wurtzite GaN (P63mc), Mg on Ga's site next to interstitial F, charge -1, spin 1/2, about Cs symmetry, nucleus: Ga with 4 N at 1.94 to 1.95 Å, 4.15 Å from the atom with the most spin, mean of 2 alike / PBEsol on HSE06 geometries / e²qQ/h for ⁶⁹Ga: -1.43 MHz / net spin within the atom's Voronoi cell: 0.004 electrons